DFT results

Q: What does r2SCAN give for Cu₅NiSn₂ (space group I4/mmm, tetragonal)?
A: The computed bandgap energy is 0.00 eV.

Q: What does LDA give for HfCu₆Ga (space group P4/mmm, tetragonal) (on the lattice of HfRh6Ga)?
A: The computed bandgap energy is 0.00 eV.

Q: What does r2SCAN give for LuYTl₂Te₃S (space group Pm, monoclinic) (on the lattice of LaYTl2Te3S)?
A: The computed bandgap energy is 1.38 eV.

Task: estimate the HSE06 result for InB₃As₄ (space group P4̄m2, tetragonal) (remark: doubtful).
Answer: computed bandgap energy 0.62 eV

Q: What does HSE06 give for TiRh₂Al₃ (space group P4/mmm, tetragonal)?
A: The computed bandgap energy is 0.00 eV.

Task: estimate the HSE06 result for W3Rh5 (space group Amm2) (at 3 GPa).
Answer: computed bandgap energy 0.00 eV

Task: estimate the r2SCAN-L result for Ag2B (space group Immm).
Answer: computed bandgap energy 0.00 eV

Measurements on unstrained FeSi2 (orthorhombic β, Cmce) find a band gap of 0.85 eV (298 K, direct).
Task: estimate the HSEsol result for FeSi2 (space group P4/mmm) (-1% uniaxial strain along [001]).
Answer: computed bandgap energy 0.00 eV